Relaxed structures from a DFT study of interstitial N at the coincidence interface of RuAl(110) with O-terminated α-quartz SiO2(0001)

They can include metastable forms and reference structures, such as a clean host or a free molecule. Learned potentials proposed many of the starting structures, and made any amorphous part.

A periodic cell (Al66NO72Ru66Si30), relaxed in r2SCAN with the first 38 atoms held:
235
Lattice="0 8.4365 0 -14.9137 0 0 -0.4803 -0.4658 24.4985" pbc="T T T"
Si -7.204 1.386 21.048
Si -12.244 1.448 21.085
Si -4.684 5.603 21.059
Si -9.737 5.685 21.062
Si -2.287 1.564 21.209
Si -14.626 5.866 21.15
O -5.94 1.934 21.897
O -3.353 5.96 21.913
O -13.342 0.714 22.037
O -10.944 1.733 22.004
O -10.786 4.905 22.041
O -5.75 5.009 22.131
O -13.321 6.007 22.081
O -8.534 6.11 22.073
O -8.107 0.61 22.187
O -1.005 1.626 22.215
O -3.445 1.168 22.319
O -0.766 5.387 22.341
Al -2.356 5.418 23.339
Al -5.171 1.172 23.378
Al -14.395 1.254 23.397
Ru -10.044 3.383 23.498
Ru -6.549 3.363 23.513
Al -11.093 0.989 23.643
Al -8.234 5.227 23.639
Al -11.251 5.661 23.627
Ru -9.485 7.542 23.556
Ru -12.856 7.611 23.581
Ru -3.693 7.573 23.608
Al -8.305 1.555 23.715
Ru -0.801 3.388 23.709
Al -14.129 5.356 23.68
Ru -6.838 7.683 23.672
Al -2.236 1.227 23.808
Ru -3.743 3.349 23.796
Al -5.337 5.646 23.759
Ru -0.823 7.485 23.801
Ru -12.723 3.238 23.884
Ru -6.244 1.717 1.103
Ru -12.247 1.817 1.054
Ru -3.244 5.91 1.111
Ru -9.247 5.959 1.141
Ru -0.346 6.012 1.144
Ru -9.265 1.727 1.183
Ru -0.246 1.702 1.195
Ru -3.343 1.762 1.183
Al -7.772 3.842 1.164
Al -4.85 3.869 1.243
Ru -12.219 5.927 1.18
Ru -6.306 5.965 1.18
Al -10.743 8.05 1.16
Al -4.763 8.054 1.199
Al -1.743 3.82 1.291
Al -13.818 3.897 1.322
Al -10.638 3.876 1.313
Al -13.65 8.061 1.259
Al -7.782 8.068 1.257
Al -1.867 8.107 1.275
Al -13.694 1.73 3.316
Al -10.761 1.739 3.307
Al -7.736 1.717 3.283
Al -4.819 1.741 3.31
Al -1.799 1.728 3.292
Ru -12.231 3.846 3.34
Ru -9.224 3.824 3.346
Ru -3.302 3.835 3.303
Ru -6.299 3.855 3.292
Al -10.724 5.941 3.319
Al -4.762 5.946 3.271
Al -13.728 5.956 3.32
Al -7.796 5.964 3.314
Al -1.806 5.956 3.307
Ru -12.21 8.051 3.313
Ru -9.267 8.065 3.309
Ru -6.267 8.05 3.319
Ru -3.313 8.066 3.309
Ru -0.296 8.059 3.299
Ru -0.307 3.842 3.367
Ru -9.24 1.747 5.446
Ru -6.28 1.733 5.432
Ru -3.296 1.734 5.397
Ru -0.301 1.737 5.412
Al -13.683 3.846 5.445
Al -10.769 3.827 5.429
Al -7.722 3.843 5.435
Al -4.798 3.844 5.386
Al -1.844 3.843 5.412
Ru -6.269 5.952 5.402
Ru -3.289 5.962 5.398
Ru -0.319 5.952 5.429
Al -13.76 8.05 5.4
Al -10.703 8.058 5.417
Al -7.793 8.053 5.418
Al -4.777 8.067 5.424
Al -1.786 8.07 5.381
Ru -12.24 1.7 5.451
Ru -9.262 5.917 5.472
Ru -12.222 5.965 5.477
Al -10.756 1.705 7.498
Al -7.753 1.692 7.546
Al -4.748 1.736 7.529
Al -1.801 1.749 7.491
Al -13.751 1.753 7.521
Ru -0.338 3.849 7.465
Ru -3.358 3.856 7.5
Al -13.766 5.916 7.519
Al -7.737 5.971 7.495
Al -4.762 5.976 7.466
Ru -6.283 8.072 7.506
Ru -3.219 8.074 7.487
Ru -9.215 3.812 7.61
Ru -6.3 3.824 7.603
Al -10.745 5.923 7.593
Al -1.819 5.964 7.557
Ru -12.274 8.039 7.554
Ru -9.324 8.039 7.649
Ru -0.284 8.069 7.581
Ru -12.14 3.815 7.687
Al -1.858 3.937 9.447
Al -4.711 8.176 9.422
Al -13.984 3.857 9.505
Ru -9.326 1.626 9.626
Ru -6.221 5.942 9.592
Ru -9.157 5.991 9.645
Ru -12.247 1.713 9.677
Ru -0.319 1.733 9.707
Ru -6.211 1.764 9.711
Al -4.745 3.828 9.694
Ru -7.827 3.855 9.714
Ru -12.362 5.761 9.748
Ru -13.605 7.989 9.694
Al -1.795 8.046 9.685
Al -7.58 8.074 9.67
Ru -3.159 1.775 9.758
Ru -10.446 3.838 9.84
Ru -3.392 6.016 9.757
Ru -0.334 5.981 9.755
Ru -11.038 7.967 9.756
Ru -12.58 3.341 11.416
Al -7.773 1.741 11.527
Ru -9.358 7.829 11.46
Al -4.889 6.708 11.603
Al -4.657 1.542 11.713
Al -1.539 2.521 11.729
Al -1.995 5.622 11.723
Al -7.585 5.945 11.745
Al -14.094 1.077 11.827
Al -10.807 5.731 11.758
Al -10.391 1.967 12.004
N -10.797 3.861 11.95
Al -13.631 6.261 11.977
O -4.655 -0.069 12.648
O -2.298 3.955 12.642
O -7.641 4.515 12.727
O -13.736 4.593 12.842
O -14.49 7.96 12.82
O -6.296 6.667 12.901
O -10.584 0.431 12.983
O -8.778 2.263 12.971
O -12.003 6.565 12.976
O -15.064 2.292 13.051
O -4.568 2.633 13.075
O -1.81 6.582 13.15
Si -8.332 3.608 13.813
Si -3.49 3.578 13.754
Si -5.707 7.879 13.822
Si -14.168 3.423 13.886
Si -0.841 7.613 13.86
Si -11.256 7.707 13.898
O -6.778 0.534 14.32
O -4.189 4.915 14.335
O -1.722 0.442 14.376
O -9.546 4.367 14.583
O -12.964 2.619 14.672
O -12.343 0.038 14.817
O -10.167 6.942 14.847
O -2.737 2.82 14.965
O -7.319 3.045 14.955
O -15.007 4.246 14.999
O -15.047 6.944 15.148
O -4.946 7.285 15.109
Si -12.355 1.44 15.624
Si -2.117 1.468 15.568
Si -7.044 1.58 15.563
Si -9.628 5.616 15.616
Si -4.461 5.832 15.642
Si -14.657 5.566 15.866
O -10.847 1.764 16.128
O -13.085 5.637 16.213
O -8.143 5.878 16.213
O -8.312 1.082 16.438
O -0.787 1.848 16.385
O -3.07 6.017 16.434
O -5.709 1.664 16.451
O -3.187 0.844 16.607
O -5.606 5.222 16.613
O -10.604 5.21 16.84
O -13.252 1.195 16.94
Si -9.713 1.338 17.22
O -0.583 5.437 17.23
Si -7.053 5.418 17.328
Si -4.547 1.125 17.427
Si -12.078 5.429 17.456
Si -14.719 1.383 17.564
Si -2.13 5.539 17.65
O -10.109 -0.029 18.005
O -4.981 -0.268 18.099
O -7.479 4.045 18.075
O -2.597 4.081 18.134
O -15.269 0.004 18.197
O -9.576 2.529 18.303
O -12.561 4.131 18.291
O -12.082 6.718 18.43
O -6.99 6.571 18.46
O -4.337 2.209 18.612
O -14.65 2.519 18.707
O -2.199 6.617 18.853
Si -8.572 3.481 19.142
Si -11.082 7.775 19.145
Si -6.027 7.625 19.201
Si -3.54 3.439 19.263
Si -13.621 3.57 19.374
Si -1.228 7.788 19.383
O -6.89 0.396 19.814
O -11.953 0.531 19.79
O -4.533 4.56 19.833
O -9.347 4.716 19.824
O -14.508 4.766 19.995
O -2.177 0.457 20.064
O -10.288 7.034 20.34
O -7.917 2.653 20.352
O -5.219 6.976 20.42
O -2.614 2.967 20.511
O -15.131 7.245 20.513
O -12.831 2.864 20.578

A periodic cell (Al66NO72Ru66Si30), relaxed in r2SCAN with the first 38 atoms held:
235
Lattice="0 8.4365 0 -14.9137 0 0 -0.4803 -0.4658 24.4985" pbc="T T T"
Si -7.204 1.386 21.048
Si -12.244 1.448 21.085
Si -4.684 5.603 21.059
Si -9.737 5.685 21.062
Si -2.287 1.564 21.209
Si -14.626 5.866 21.15
O -5.94 1.934 21.897
O -3.353 5.96 21.913
O -13.342 0.714 22.037
O -10.944 1.733 22.004
O -10.786 4.905 22.041
O -5.75 5.009 22.131
O -13.321 6.007 22.081
O -8.534 6.11 22.073
O -8.107 0.61 22.187
O -1.005 1.626 22.215
O -3.445 1.168 22.319
O -0.766 5.387 22.341
Al -2.356 5.418 23.339
Al -5.171 1.172 23.378
Al -14.395 1.254 23.397
Ru -10.044 3.383 23.498
Ru -6.549 3.363 23.513
Al -11.093 0.989 23.643
Al -8.234 5.227 23.639
Al -11.251 5.661 23.627
Ru -9.485 7.542 23.556
Ru -12.856 7.611 23.581
Ru -3.693 7.573 23.608
Al -8.305 1.555 23.715
Ru -0.801 3.388 23.709
Al -14.129 5.356 23.68
Ru -6.838 7.683 23.672
Al -2.236 1.227 23.808
Ru -3.743 3.349 23.796
Al -5.337 5.646 23.759
Ru -0.823 7.485 23.801
Ru -12.723 3.238 23.884
Ru -6.241 1.721 1.102
Ru -12.248 1.82 1.053
Ru -3.24 5.916 1.111
Ru -9.244 5.963 1.137
Ru -0.343 6.016 1.143
Ru -9.263 1.732 1.18
Ru -0.245 1.706 1.197
Ru -3.336 1.765 1.185
Al -7.768 3.846 1.16
Al -4.841 3.872 1.244
Ru -12.218 5.934 1.178
Ru -6.301 5.97 1.178
Al -10.741 8.055 1.16
Al -4.758 8.059 1.2
Al -1.739 3.825 1.291
Al -13.818 3.901 1.322
Al -10.639 3.881 1.311
Al -13.649 8.067 1.261
Al -7.78 8.073 1.257
Al -1.861 8.111 1.279
Al -13.692 1.739 3.324
Al -7.733 1.727 3.283
Al -4.809 1.75 3.306
Al -1.787 1.736 3.302
Al -10.757 1.75 3.303
Ru -9.219 3.835 3.335
Ru -3.284 3.843 3.307
Ru -12.234 3.852 3.336
Ru -6.289 3.863 3.284
Al -13.731 5.966 3.31
Al -10.722 5.951 3.308
Al -7.786 5.975 3.301
Al -4.749 5.954 3.268
Al -1.799 5.967 3.307
Ru -12.206 8.064 3.314
Ru -9.264 8.077 3.31
Ru -6.259 8.061 3.32
Ru -3.304 8.076 3.313
Ru -0.289 8.071 3.309
Ru -0.304 3.849 3.373
Ru -6.267 1.746 5.424
Ru -3.288 1.749 5.402
Ru -0.285 1.745 5.433
Ru -9.243 1.763 5.445
Al -10.783 3.851 5.4
Al -7.711 3.857 5.406
Al -4.777 3.86 5.37
Al -1.813 3.851 5.44
Ru -9.246 5.943 5.442
Ru -12.229 5.989 5.445
Ru -6.255 5.973 5.392
Ru -3.274 5.972 5.404
Ru -0.315 5.965 5.427
Al -13.747 8.064 5.421
Al -10.699 8.072 5.429
Al -7.787 8.079 5.424
Al -4.763 8.08 5.43
Al -1.781 8.084 5.393
Ru -12.231 1.708 5.457
Al -13.682 3.858 5.458
Al -10.753 1.736 7.525
Al -7.736 1.724 7.535
Al -4.744 1.756 7.544
Al -1.805 1.773 7.486
Ru -9.236 3.843 7.513
Ru -6.265 3.855 7.538
Ru -3.344 3.877 7.505
Ru -0.297 3.86 7.524
Al -13.779 5.954 7.502
Al -10.726 5.979 7.506
Al -7.735 6.009 7.464
Al -4.748 6.003 7.472
Ru -6.271 8.099 7.51
Ru -3.214 8.088 7.502
Al -13.713 1.783 7.552
Al -1.793 5.978 7.569
Ru -12.247 8.05 7.603
Ru -0.279 8.09 7.59
Ru -12.144 3.891 7.675
Ru -9.309 8.082 7.667
Al -4.714 8.203 9.439
Al -1.847 3.95 9.455
Ru -7.848 3.964 9.553
Ru -12.306 5.826 9.616
Ru -6.235 5.977 9.579
Ru -9.217 6.077 9.6
Ru -9.253 1.651 9.666
Ru -0.358 1.715 9.695
Ru -6.24 1.823 9.725
Ru -12.215 1.854 9.655
Al -13.916 3.818 9.657
Al -4.752 3.852 9.676
Ru -13.603 8.015 9.717
Al -1.789 8.026 9.684
Al -7.547 8.129 9.704
Ru -3.165 1.786 9.768
Ru -10.406 3.861 9.807
Ru -3.38 6.024 9.77
Ru -0.28 5.965 9.807
Ru -11.074 8.052 9.907
N -12.51 0.513 11.15
Al -7.73 2.489 11.548
Ru -12.183 3.689 11.522
Ru -9.212 7.766 11.547
Al -10.83 5.882 11.642
Al -4.92 6.67 11.597
Al -4.711 1.541 11.713
Al -1.53 2.529 11.7
Al -1.997 5.617 11.744
Al -7.578 5.803 11.733
Al -14.195 0.968 11.88
Al -10.482 1.785 11.908
Al -13.665 6.255 11.968
O -4.773 -0.102 12.617
O -2.272 3.918 12.669
O -7.507 4.22 12.654
O -8.995 2.369 12.932
O -13.563 4.614 12.883
O -6.337 6.547 12.948
O -12.007 6.63 12.933
O -14.581 7.886 12.853
O -10.43 0.355 13.039
O -14.883 2.301 13.017
O -4.546 2.584 13.11
O -1.911 6.549 13.209
Si -8.41 3.58 13.849
Si -3.48 3.555 13.772
Si -5.78 7.82 13.815
Si -14.076 3.454 13.899
Si -0.925 7.58 13.894
Si -11.275 7.727 13.904
O -6.852 0.474 14.332
O -4.202 4.887 14.338
O -1.749 0.47 14.357
O -9.543 4.535 14.469
O -12.386 0.12 14.738
O -12.873 2.702 14.717
O -14.992 4.269 14.949
O -2.727 2.839 15.01
O -7.476 2.97 15.012
O -10.272 6.992 14.96
O -4.965 7.272 15.094
O -15.131 6.951 15.202
Si -12.325 1.465 15.632
Si -7.08 1.509 15.586
Si -2.118 1.472 15.582
Si -9.663 5.666 15.64
Si -4.479 5.82 15.633
Si -14.683 5.566 15.872
O -10.804 1.728 16.131
O -13.111 5.665 16.215
O -8.177 5.89 16.239
O -5.704 1.656 16.402
O -0.764 1.828 16.371
O -3.097 6.011 16.44
O -8.287 0.992 16.524
O -3.181 0.844 16.625
O -5.64 5.214 16.594
O -10.633 5.144 16.823
O -13.229 1.207 16.941
O -0.608 5.373 17.226
Si -9.704 1.296 17.256
Si -7.071 5.414 17.338
Si -4.562 1.123 17.413
Si -12.1 5.408 17.45
Si -14.706 1.368 17.562
Si -2.151 5.522 17.649
O -10.127 -0.065 18.024
O -5.01 -0.269 18.076
O -7.5 4.034 18.065
O -2.629 4.069 18.131
O -15.255 -0.016 18.185
O -9.581 2.502 18.324
O -12.599 4.106 18.263
O -12.084 6.683 18.441
O -6.995 6.555 18.478
O -4.375 2.206 18.604
O -14.662 2.495 18.717
O -2.195 6.613 18.842
Si -8.582 3.474 19.148
Si -6.032 7.623 19.202
Si -11.105 7.754 19.162
Si -3.568 3.427 19.263
Si -13.637 3.558 19.373
Si -1.225 7.785 19.376
O -6.896 0.392 19.814
O -11.972 0.518 19.791
O -4.551 4.556 19.834
O -9.355 4.717 19.818
O -14.513 4.759 19.996
O -2.166 0.46 20.056
O -7.912 2.658 20.355
O -10.301 7.032 20.357
O -5.205 6.98 20.41
O -2.633 2.959 20.504
O -15.128 7.241 20.505
O -12.824 2.862 20.567

A slab (Al66NO72Ru66Si30, net moment 2.1 μB), relaxed in r2SCAN with the first 38 atoms held:
235
Lattice="0 8.4365 0 -14.9137 0 0 0 0 36.77" pbc="T T F"
Si -7.204 1.386 15.148
Si -12.244 1.448 15.185
Si -4.684 5.603 15.159
Si -9.737 5.685 15.162
Si -14.626 5.866 15.25
Si -2.287 1.564 15.309
O -5.94 1.934 15.997
O -3.353 5.96 16.013
O -13.342 0.714 16.137
O -10.944 1.733 16.104
O -10.786 4.905 16.141
O -5.75 5.009 16.231
O -13.321 6.007 16.181
O -8.534 6.11 16.173
O -8.107 0.61 16.287
O -1.005 1.626 16.315
O -3.445 1.168 16.419
O -0.766 5.387 16.441
Al -2.356 5.418 17.439
Al -5.171 1.172 17.478
Al -14.395 1.254 17.497
Ru -10.044 3.383 17.598
Ru -6.549 3.363 17.613
Al -11.093 0.989 17.743
Al -8.234 5.227 17.739
Al -11.251 5.661 17.727
Ru -9.485 7.542 17.656
Ru -12.856 7.611 17.681
Ru -3.693 7.573 17.708
Al -8.305 1.555 17.815
Ru -0.801 3.388 17.809
Al -14.129 5.356 17.78
Ru -6.838 7.683 17.772
Al -2.236 1.227 17.909
Ru -3.743 3.349 17.896
Al -5.337 5.646 17.859
Ru -0.823 7.485 17.901
Ru -12.723 3.238 17.984
O -13.851 2.839 6.516
O -3.94 2.79 6.52
O -1.363 6.989 6.504
O -8.907 2.719 6.586
O -11.406 6.955 6.597
O -6.419 6.983 6.591
O -14.807 1.983 7.495
O -4.86 2.013 7.595
O -12.311 6.101 7.625
O -2.321 6.218 7.551
O -9.784 1.904 7.669
O -7.321 6.194 7.673
Si -13.894 3.189 8.094
Si -8.885 3.175 8.137
Si -3.903 3.239 8.072
Si -6.385 7.439 8.142
Si -1.37 7.437 8.057
Si -11.424 7.353 8.165
O -2.023 0.367 8.548
O -7.046 0.357 8.65
O -9.602 4.502 8.648
O -4.53 4.609 8.582
O -12.162 0.228 8.693
O -14.597 4.505 8.655
O -2.67 2.877 9.044
O -12.681 2.798 9.082
O -7.62 2.885 9.1
O -10.179 7.027 9.141
O -5.138 7.108 9.112
O -0.158 7.074 9.057
Si -2.124 1.498 9.685
Si -14.579 5.692 9.74
Si -4.608 5.717 9.746
Si -12.166 1.428 9.768
Si -7.102 1.506 9.775
Si -9.632 5.643 9.783
O -10.678 1.659 10.345
O -13.098 5.897 10.348
O -0.685 1.807 10.356
O -8.163 5.869 10.413
O -3.164 5.987 10.425
O -5.651 1.75 10.45
O -3.145 0.978 10.829
O -8.156 1.051 10.915
O -5.642 5.191 10.874
O -13.168 1.052 10.991
O -10.643 5.182 10.965
O -0.663 5.326 10.961
Si -4.581 1.188 11.53
Si -9.639 1.252 11.515
Si -7.099 5.387 11.538
Si -14.644 1.339 11.579
Si -12.116 5.462 11.56
Si -2.138 5.508 11.582
O -5.072 8.215 12.143
O -0.334 0.001 12.245
O -7.544 3.987 12.213
O -2.605 4.081 12.177
O -10.07 8.3 12.214
O -12.646 4.136 12.306
O -9.652 2.458 12.589
O -12.093 6.668 12.63
O -4.418 2.253 12.739
O -14.618 2.487 12.718
O -7.029 6.535 12.671
O -2.111 6.603 12.78
Si -8.616 3.46 13.311
Si -3.534 3.455 13.337
Si -6.038 7.633 13.307
Si -11.105 7.739 13.32
Si -13.642 3.555 13.438
Si -1.216 7.783 13.425
O -6.902 0.408 13.913
O -11.974 0.524 13.894
O -4.506 4.581 13.928
O -9.375 4.741 13.912
O -14.522 4.74 14.098
O -2.161 0.431 14.164
O -7.921 2.687 14.529
O -5.181 6.995 14.503
O -10.321 7.053 14.542
O -12.827 2.853 14.633
O -2.597 2.951 14.567
O -0.221 7.22 14.566
Ru -12.733 1.351 19.648
Ru -6.719 1.249 19.701
Ru -3.725 5.444 19.715
Ru -9.724 5.492 19.736
Ru -0.833 5.542 19.742
Ru -0.733 1.233 19.795
Ru -9.74 1.259 19.775
Ru -3.821 1.291 19.785
Al -8.244 3.376 19.759
Al -5.324 3.401 19.847
Ru -12.7 5.441 19.759
Ru -6.78 5.498 19.778
Al -11.221 7.583 19.753
Al -5.239 7.585 19.803
Al -14.321 3.423 19.93
Al -11.105 3.402 19.911
Al -2.232 3.351 19.894
Al -14.138 7.592 19.855
Al -8.258 7.598 19.857
Al -2.348 7.638 19.883
Al -14.189 1.265 21.917
Al -11.242 1.277 21.886
Al -8.211 1.25 21.871
Al -5.289 1.276 21.91
Al -2.281 1.257 21.898
Ru -12.715 3.38 21.924
Ru -9.695 3.366 21.936
Ru -6.775 3.385 21.895
Ru -3.779 3.368 21.92
Al -14.22 5.49 21.899
Al -11.207 5.478 21.896
Al -8.26 5.502 21.902
Al -5.24 5.476 21.878
Al -2.292 5.491 21.918
Ru -12.696 7.59 21.895
Ru -9.745 7.602 21.905
Ru -6.738 7.587 21.925
Ru -3.795 7.596 21.927
Ru -0.781 7.59 21.914
Ru -0.799 3.375 21.974
Ru -12.72 1.243 24.024
Ru -9.722 1.281 24.004
Ru -6.752 1.265 24.022
Ru -3.773 1.264 24.015
Ru -0.791 1.262 24.021
Al -14.171 3.373 24.038
Al -11.237 3.373 24.008
Al -8.213 3.379 24.033
Al -5.281 3.374 24.01
Al -2.303 3.373 24.037
Ru -12.721 5.502 24.026
Ru -9.738 5.468 24.03
Ru -6.743 5.488 24.004
Ru -3.772 5.487 24.027
Ru -0.791 5.484 24.027
Al -14.227 7.589 24.019
Al -11.207 7.592 24.007
Al -8.266 7.59 24.027
Al -2.274 7.592 24.023
Al -5.251 7.595 24.056
Al -11.22 1.272 26.03
Al -8.237 1.231 26.078
Al -14.226 1.284 26.102
Al -5.241 1.262 26.133
Al -2.286 1.259 26.12
Ru -3.811 3.381 26.111
Ru -0.774 3.366 26.11
Al -14.23 5.455 26.11
Al -11.252 5.481 26.082
Al -8.234 5.521 26.068
Al -5.262 5.493 26.112
Ru -6.758 7.6 26.14
Ru -12.619 3.377 26.223
Ru -9.679 3.378 26.21
Ru -6.813 3.372 26.188
Al -2.252 5.493 26.16
Ru -12.757 7.589 26.209
Ru -9.842 7.587 26.236
Ru -3.718 7.593 26.156
Ru -0.74 7.59 26.212
Al -2.286 3.403 28.028
Ru -9.78 1.193 28.126
Ru -12.671 1.309 28.135
Al -14.262 3.326 28.15
Ru -9.761 5.553 28.142
Al -5.24 7.618 28.145
Ru -6.765 1.292 28.243
Al -5.257 3.37 28.183
Ru -12.747 5.396 28.203
Ru -6.779 5.463 28.213
Al -8.152 7.598 28.232
Ru -0.818 1.226 28.318
Ru -3.789 5.492 28.319
Al -2.239 7.555 28.294
Ru -3.722 1.282 28.376
Ru -10.964 3.37 28.446
Ru -8.387 3.372 28.423
Ru -0.729 5.465 28.42
Ru -14.099 7.556 28.357
Ru -11.502 7.561 28.464
Al -5.299 1.246 30.137
Al -14.12 1.308 30.135
Al -5.37 5.539 30.126
Al -8.341 1.332 30.154
Ru -12.725 3.362 30.235
Al -8.322 5.406 30.16
Ru -9.693 7.589 30.21
Al -11.231 1.25 30.252
Al -2.26 1.967 30.274
Al -2.531 4.945 30.253
Al -11.242 5.491 30.253
Al -0.193 3.93 30.587
N -1.903 3.512 31.191

A slab (Al66NO72Ru66Si30, net moment 1.7 μB), relaxed in r2SCAN with the first 38 atoms held:
235
Lattice="0 8.4365 0 -14.9137 0 0 0 0 36.77" pbc="T T F"
Si -7.204 1.386 15.148
Si -12.244 1.448 15.185
Si -4.684 5.603 15.159
Si -9.737 5.685 15.162
Si -14.626 5.866 15.25
Si -2.287 1.564 15.309
O -5.94 1.934 15.997
O -3.353 5.96 16.013
O -13.342 0.714 16.137
O -10.944 1.733 16.104
O -10.786 4.905 16.141
O -5.75 5.009 16.231
O -13.321 6.007 16.181
O -8.534 6.11 16.173
O -8.107 0.61 16.287
O -1.005 1.626 16.315
O -3.445 1.168 16.419
O -0.766 5.387 16.441
Al -2.356 5.418 17.439
Al -5.171 1.172 17.478
Al -14.395 1.254 17.497
Ru -10.044 3.383 17.598
Ru -6.549 3.363 17.613
Al -11.093 0.989 17.743
Al -8.234 5.227 17.739
Al -11.251 5.661 17.727
Ru -9.485 7.542 17.656
Ru -12.856 7.611 17.681
Ru -3.693 7.573 17.708
Al -8.305 1.555 17.815
Ru -0.801 3.388 17.809
Al -14.129 5.356 17.78
Ru -6.838 7.683 17.772
Al -2.236 1.227 17.909
Ru -3.743 3.349 17.896
Al -5.337 5.646 17.859
Ru -0.823 7.485 17.901
Ru -12.723 3.238 17.984
O -13.85 2.838 6.516
O -3.939 2.79 6.521
O -1.363 6.988 6.505
O -8.907 2.719 6.586
O -11.406 6.955 6.597
O -6.418 6.983 6.592
O -14.807 1.983 7.496
O -4.86 2.014 7.595
O -12.31 6.102 7.625
O -2.321 6.218 7.552
O -9.784 1.904 7.67
O -7.321 6.194 7.674
Si -13.893 3.189 8.094
Si -8.885 3.176 8.138
Si -3.902 3.24 8.073
Si -6.385 7.44 8.143
Si -1.37 7.438 8.058
Si -11.424 7.354 8.166
O -2.023 0.367 8.548
O -9.603 4.502 8.649
O -4.529 4.61 8.582
O -12.162 0.229 8.694
O -7.046 0.358 8.65
O -14.596 4.506 8.655
O -2.67 2.877 9.046
O -12.681 2.799 9.083
O -7.62 2.885 9.101
O -10.179 7.028 9.142
O -5.139 7.108 9.113
O -0.158 7.074 9.059
Si -2.124 1.498 9.686
Si -14.579 5.692 9.74
Si -4.608 5.717 9.747
Si -12.165 1.428 9.769
Si -7.102 1.506 9.776
Si -9.632 5.644 9.784
O -10.678 1.659 10.345
O -13.098 5.897 10.349
O -0.685 1.807 10.356
O -8.163 5.869 10.414
O -3.164 5.987 10.425
O -5.651 1.749 10.451
O -3.145 0.978 10.83
O -8.156 1.05 10.916
O -5.642 5.191 10.875
O -13.167 1.052 10.992
O -10.643 5.183 10.966
O -0.663 5.325 10.961
Si -4.581 1.187 11.531
Si -9.639 1.251 11.515
Si -7.1 5.387 11.538
Si -14.644 1.339 11.579
Si -12.116 5.462 11.561
Si -2.138 5.507 11.582
O -5.073 8.215 12.143
O -0.334 0.001 12.245
O -7.545 3.987 12.212
O -2.605 4.081 12.177
O -10.071 8.3 12.213
O -12.646 4.135 12.306
O -9.652 2.457 12.59
O -12.093 6.668 12.632
O -4.419 2.253 12.74
O -14.619 2.487 12.719
O -7.029 6.535 12.672
O -2.111 6.602 12.781
Si -8.616 3.459 13.312
Si -3.534 3.455 13.337
Si -6.039 7.633 13.307
Si -11.106 7.739 13.321
Si -13.642 3.555 13.438
Si -1.216 7.783 13.425
O -6.902 0.408 13.913
O -11.974 0.524 13.895
O -4.506 4.581 13.928
O -9.375 4.741 13.912
O -14.522 4.74 14.098
O -2.16 0.431 14.164
O -7.92 2.687 14.529
O -5.181 6.995 14.503
O -10.321 7.054 14.541
O -12.827 2.854 14.633
O -2.597 2.951 14.567
O -0.221 7.22 14.566
Ru -12.732 1.354 19.648
Ru -6.719 1.249 19.701
Ru -3.725 5.443 19.714
Ru -9.724 5.492 19.736
Ru -0.83 5.543 19.743
Ru -0.733 1.233 19.795
Ru -9.74 1.26 19.776
Ru -3.823 1.293 19.785
Al -8.245 3.376 19.761
Al -5.326 3.402 19.85
Ru -12.699 5.441 19.759
Ru -6.782 5.498 19.776
Al -11.221 7.583 19.753
Al -5.24 7.585 19.802
Al -14.319 3.423 19.931
Al -11.104 3.402 19.914
Al -2.23 3.352 19.894
Al -14.137 7.594 19.854
Al -8.26 7.6 19.857
Al -2.347 7.638 19.88
Al -8.213 1.248 21.874
Al -14.185 1.266 21.913
Al -11.239 1.278 21.89
Al -5.292 1.276 21.916
Al -2.283 1.256 21.897
Ru -12.711 3.38 21.929
Ru -9.695 3.365 21.945
Ru -6.779 3.382 21.897
Ru -3.777 3.368 21.922
Al -14.216 5.49 21.89
Al -11.206 5.478 21.896
Al -8.255 5.504 21.9
Al -5.247 5.476 21.873
Al -2.294 5.494 21.913
Ru -12.692 7.594 21.893
Ru -9.747 7.602 21.908
Ru -6.74 7.588 21.921
Ru -3.792 7.597 21.922
Ru -0.78 7.593 21.911
Ru -0.8 3.374 21.973
Ru -12.718 1.247 24.028
Ru -9.725 1.285 24.015
Ru -6.762 1.266 24.029
Ru -3.772 1.266 24.016
Ru -0.787 1.265 24.013
Al -14.168 3.375 24.04
Al -11.241 3.376 24.033
Al -8.212 3.379 24.05
Al -5.292 3.369 24.008
Al -2.293 3.375 24.047
Ru -12.724 5.505 24.016
Ru -9.726 5.467 24.021
Ru -6.74 5.485 24.009
Ru -3.783 5.485 24.016
Ru -0.787 5.487 24.009
Al -14.221 7.594 24.014
Al -11.214 7.594 24.018
Al -8.26 7.591 24.025
Al -5.257 7.598 24.041
Al -2.271 7.592 24.022
Al -11.221 1.267 26.05
Al -11.227 5.485 26.028
Al -8.241 1.23 26.107
Al -14.237 1.288 26.107
Al -5.262 1.26 26.13
Al -2.269 1.255 26.113
Ru -3.825 3.374 26.1
Ru -0.75 3.376 26.122
Al -14.232 5.469 26.088
Al -8.218 5.512 26.078
Al -5.263 5.488 26.135
Al -2.277 5.492 26.103
Ru -6.746 7.594 26.137
Ru -3.738 7.591 26.133
Ru -9.688 3.368 26.248
Ru -6.814 3.371 26.212
Ru -12.772 7.608 26.236
Ru -9.819 7.588 26.212
Ru -0.735 7.596 26.189
Ru -12.635 3.375 26.258
Al -2.302 3.363 27.992
Ru -12.691 1.331 28.134
Ru -12.687 5.393 28.115
Ru -9.762 5.547 28.117
Ru -9.801 1.189 28.171
Al -5.26 3.376 28.186
Al -8.161 7.598 28.177
Al -5.222 7.588 28.154
Al -2.239 7.598 28.243
Ru -6.765 1.276 28.278
Ru -3.742 1.265 28.317
Ru -0.803 1.259 28.314
Al -14.317 3.359 28.298
Ru -6.771 5.472 28.272
Ru -3.728 5.477 28.329
Ru -0.811 5.482 28.273
Ru -8.393 3.354 28.447
Ru -11.474 7.562 28.441
Ru -10.974 3.386 28.495
Ru -14.065 7.56 28.451
Al -5.254 1.259 30.14
Al -14.125 5.536 30.12
Al -5.266 5.484 30.134
Al -14.156 1.011 30.183
Al -8.363 1.398 30.187
Al -2.226 1.942 30.222
Al -2.217 4.772 30.222
Al -8.36 5.269 30.176
Al -11.205 5.577 30.236
Ru -9.578 7.54 30.215
Al -11.254 0.968 30.317
Ru -12.646 3.449 30.279
N -12.743 1.77 31.157
